DFT results

| Formula | Symmetry | System | Theory | Remark | Result |
|---|---|---|---|---|---|
| Ta2Ga2C | P-3m1 | (0001) surface | r²SCAN | - | E_surf 1.08 J m-2 |
| Mg3Sc6Hf2Te16 | R3m | - | r2SCAN+rVV10 | with spin-orbit coupling | energy above the lowest-energy combination of other phases 31 meV atom⁻¹ |